DFT results

| compound | space group | system | measured | method | remark | result |
|---|---|---|---|---|---|---|
| Mg2ScMoO6 | C2/m, no. 12 | - | - | TM | - | DOS near EF (about ±0.2 eV) 0.120 states/eV per atom; near-EF spin polarization 99.69 %; maximum site-projected spin moment 0.824 μB |
| Fe5Co2Pt2Ni | P4mm, no. 99 | - | - | PBEsol | - | DOS near EF (about ±0.2 eV) 0.839 states/eV per atom; near-EF spin polarization -57.67 %; maximum site-projected spin moment 2.864 μB |
| ScAu4As2 | P42/mnm, no. 136 | - | - | r2SCAN | - | calculated density 12.14 g/cm3; avg. NN distance rNN 2.713 Å; length of lattice vector a 8.185 Å; c-axis lattice parameter 4.012 Å; average Au-site bond length (9 nearest neighbors) 2.852 Å |
| Sn3Bi4 | P-43m, no. 215 | at 2 GPa | - | optB88-vdW | - | cell volume per atom 36.3 Å³ per atom |
| W2Nb3Ni | Pmmm, no. 47 | - | - | r2SCAN-L | doubtful: it includes the strain energy of another functional's geometry | formation energy per atom 0.29 eV per atom |
| Ag5Cu3 | Amm2 | +1.6% uniaxial strain along [010] | - | r2SCAN | - | maximum first-shell bond length around silver 3.109 Å; ⟨ε⊥⟩ -0.625 % |
| C8H7NO2 | P21, no. 4 | at 0.5 GPa | - | r2SCAN+D3(BJ) | - | relative volume change -5.866 % |
| Pb3ZnHg2Te6 | Cmmm | - | - | PBEsol | - | formation energy per atom -0.19 eV per atom |
| La2GaTe | Cmcm, no. 63 | - | - | PBEsol | - | formation energy per atom -1.07 eV per atom |
| Pb3ZnS2Se2 | P3m1, no. 156 | - | - | LDA | - | orientationally averaged effective hole mass (harmonic average) 0.607 m0 |
| Ba2CuNi3P8 | P-4m2, no. 115 | uniaxially strained by -1.2% along [110] | - | GAM | - | DOS near EF (about ±0.4 eV) 0.323 states/eV per atom; E(ε) − E(0) 0.973 meV atom⁻¹; uniaxial stress σ (positive in tension) -1.315 GPa |
| NaSr2Fe2N3 | C2/c, no. 15 | -4.5% uniaxial deformation along [100], cell otherwise fixed | - | PBEsol | doubtful: the gap is so narrow that the bands may be inverted | orientationally averaged effective hole mass (harmonic average) 0.877 m0 |
| Zn2GaMg | Pmma, no. 51 | uniaxially strained by -1% along [001] | - | PBEsol | - | cell volume per atom 16.2 Å³ per atom |
| WCo | Pmma, no. 51 | - | - | HSE06 | - | vt (polycrystal) 2.495 km/s; Debye temperature derived from elastic moduli 358.7 K |
| Ta5Nb4 | I4/mmm, no. 139 | uniaxially strained by +1.5% along [001] | - | r2SCAN | - | cell volume per atom 18.1 Å³ per atom |
| CoPt6Ni | P4/mmm | - | - | PBEsol | - | lowest Γ-point phonon frequency excluding acoustic modes (imaginary reported as negative) 82.82 cm-1 |
| GaAs | P63/mmc | on the lattice of AlAs | unstrained GaAs (phase not stated): band gap = 1.43 eV (near room temperature) | BLYP | - | theoretical energy band gap 0.00 eV |
| CrPt | Pmma, no. 51 | - | - | HSE06 | not the ground state; doubtful | DOS near EF (about ±0.2 eV) 0.385 states/eV per atom; mean Fermi speed 6.696 10⁵ m/s |
| ZrV2Te4 | Cm, no. 8 | - | - | PBEsol | - | cell volume per atom 23.9 Å³ per atom |
| ordered Mg0.25Zn0.75O | Pm, no. 6 | uniaxially strained by -0.75% along [001] | - | PBEsol | - | cell volume per atom 11.8 Å³ per atom |
| K2AgAuS2 | P-6m2, no. 187 | P-6m2 ordering, 50% unlike pairs | - | HSEsol+SOC | - | theoretical energy band gap 0.35 eV |
| wurtzite manganese monosulfide | - | at 1.5 GPa | MnS (wurtzite, P63mc) at ambient pressure: ordered moment = 5 μB (for Mn) | HSE12s | not the ground state | maximum site-projected spin moment 4.566 μB |
| Hf2Ir2CoNiAl2 | P-4m2, no. 115 | uniaxially strained by -1% along [100] | - | PBEsol | - | DOS near EF (about ±0.2 eV) 0.507 states/eV per atom; near-EF spin polarization 15.26 %; maximum site-projected spin moment 0.979 μB; E(ε) − E(0) 0.940 meV atom⁻¹; uniaxial stress σ (positive in tension) -1.964 GPa |
| Cd4MnS4Se | I-4, no. 82 | AFM, alternating (101) planes | - | r2SCAN | - | cell volume per atom 25.3 Å³ per atom |
| Cd6Si2NF | Fm-3m | - | - | r2SCAN | - | formation energy per atom 0.26 eV per atom |
| Ta5VAg2 | P-4m2, no. 115 | - | - | MACE-MPA-0 (machine-learned potential) | - | lowest Γ-point phonon frequency excluding acoustic modes (imaginary reported as negative) 56.15 cm-1 |
| CrCdO6I | P-31m | - | - | MS-B86bl | doubtful | magnetization M 0.11 μB/atom |
| Ca3Nb2O8 | R-3m | - | - | mBJ | - | theoretical energy band gap 5.61 eV |
| V3Mn4Si | R-3m, no. 166 | uniaxially strained by +1% along [1-100] | - | PET-OMat-S (machine-learned potential) | - | E(ε) − E(0) 1.014 meV atom⁻¹; uniaxial stress σ (positive in tension) 2.810 GPa |
| Hf2Ge | I4/mcm, no. 140 | -0.8% (110) biaxial strain | - | r2SCAN+SOC | - | DOS near EF (about ±0.2 eV) 0.370 states/eV per atom; E(ε) − E(0) 2.327 meV atom⁻¹; average in-plane normal stress (+ tensile, − compressive) -2.398 GPa |
| Zr4TaC5 | I4/m, no. 87 | - | - | HSE06 | doubtful: it includes the strain energy of another functional's geometry | formation energy per atom -0.99 eV per atom |
| La2PBr2 | P-3m1, no. 164 | - | - | HSE06+D3(BJ) | - | theoretical energy band gap 0.00 eV |